Simulation summary

## Cu2InAlSe4 in I-42m, Cd-on-In substitution, 1 in 4
vdW-DF-cx results
remark: doubtful: it includes the strain energy of another functional's geometry
substitutional energy: 0.24 eV

## sodium tetrathiotantalate in I-42m, vanadium-on-Ta substitution, 1 in 5
PBEsol results
substitutional energy: 0.88 eV

## Rb2Ag2SeTe in P-6m2, Pt-on-Ag substitution (next to 3 Te), 1 in 8
SevenNet-l3i5 (machine-learned potential) results
substitutional energy: 0.63 eV

## Ti2AgAl3 in R-3m, Sn-on-Al substitution, 1 in 12
LDA results
remark: doubtful: it includes the strain energy of another functional's geometry
substitutional energy: 0.69 eV

## SiGe in Imm2, S-on-Ge substitution (next to 4 Si), 1 in 16
LDA results
remark: doubtful: it includes the strain energy of another functional's geometry
substitutional energy: 0.86 eV

## BaSr2Cu in R3m, La-on-Sr substitution (site 2 of 2), 1 in 14
MACE-MPA-0 (machine-learned potential) results
substitutional energy: 0.21 eV

## C15 TiCr2, As-on-Cr substitution, 1 in 16
PBEsol results
substitutional energy: -1.23 eV

## B2 iron monosilicide, Re-on-Fe substitution, 1 in 16
r2SCAN+rVV10 results
substitutional energy: 0.83 eV

## HfTa2MoC3 in R3m, Ti-on-Ta substitution (site 1 of 2), 1 in 8
PBEsol results
substitutional energy: -0.47 eV

## Ba3Au2Zn2P4 in P-3m1, Cu-on-Zn substitution, 1 in 8
PBEsol results
substitutional energy: 0.37 eV

## La4GeTe3 in Cmmm, S-on-Te substitution (site 2 of 2), 1 in 12
LDA results
remark: doubtful: it includes the strain energy of another functional's geometry
substitutional energy: -1.22 eV

## ScGe2BiSe5 in P3m1, Li-on-Ge substitution (site 2 of 2), 1 in 8
PET-OMAD-S (machine-learned potential) results
remark: doubtful: it includes the strain energy of another functional's geometry
substitutional energy: -1.22 eV